DFT results

Compound  Space group  Theory  Result
tetragonal V2Zn3  I4/mmm  DFT-r2SCAN  mean atoms-in-molecules (AIM) charge on V 0.60 e; mean atoms-in-molecules (AIM) charge on Zn -0.40 e
trigonal GdYO2S  P3m1  DFT-r2SCAN  mean atoms-in-molecules (AIM) charge on Gd 2.07 e; mean atoms-in-molecules (AIM) charge on Y 2.17 e; mean atoms-in-molecules (AIM) charge on O -1.41 e; mean atoms-in-molecules (AIM) charge on S -1.41 e
orthorhombic HfTi2Se  Cmcm  DFT-r2SCAN  mean atoms-in-molecules (AIM) charge on Hf 0.65 e; mean atoms-in-molecules (AIM) charge on Ti 0.56 e; mean atoms-in-molecules (AIM) charge on Se -1.77 e
Ti4GaAl5  P4/m  DFT-r2SCAN  mean atoms-in-molecules (AIM) charge on Ti 0.88 e; mean atoms-in-molecules (AIM) charge on Ga -1.06 e; mean atoms-in-molecules (AIM) charge on Al -0.49 e
trigonal Ba2Au12Ga7  P-3  DFT-r2SCAN  mean atoms-in-molecules (AIM) charge on Ba 1.35 e; mean atoms-in-molecules (AIM) charge on Au -0.57 e; mean atoms-in-molecules (AIM) charge on Ga 0.60 e
monoclinic MnVS4  C2/m  r2SCAN+rVV10  mean atoms-in-molecules (AIM) charge on Mn 1.31 e; mean atoms-in-molecules (AIM) charge on V 1.60 e; mean atoms-in-molecules (AIM) charge on S -0.73 e
VPd2Pt9  P4/mmm  DFT-r2SCAN  mean atoms-in-molecules (AIM) charge on V 1.45 e; mean atoms-in-molecules (AIM) charge on Pd 0.16 e; mean atoms-in-molecules (AIM) charge on Pt -0.20 e
tetragonal YHfPd6  P4/mmm  DFT-r2SCAN  mean atoms-in-molecules (AIM) charge on Y 1.72 e; mean atoms-in-molecules (AIM) charge on Hf 1.85 e; mean atoms-in-molecules (AIM) charge on Pd -0.59 e